DFT results

Q: What does HSE06 on r2SCAN geometries give for a Zn atom (bonded to 4 O; 3.15 Å from the defect) at an O vacancy (charge +2; the missing O was bonded to 2 In and 2 Zn; nearest metals Zn at 2.0 Å, In at 2.2 Å, In at 2.5 Å, Zn at 2.6 Å and Ga at 3.1 Å) in InGaZnO4 in the amorphous phase (remark: such values missed their lab check; a learned potential made the glass; includes a lasting rearrangement of the glass)?
A: The ⁶⁷Zn NQCC (C_Q) is 20.0 MHz.